Computed values

Crystal; Case; Functional; Mass-weighted lattice relaxation ΔQ between the 0 and -1 charge states [amu^½ Å]; Maximum ionic displacement between the 0 and -1 charge states [Å]
anatase titanium dioxide; chromium-on-titanium substitution (Cr_Ti), net magnetization 2 μB (q = 0), 3 μB (q = -1); HISS; 1.72; 0.14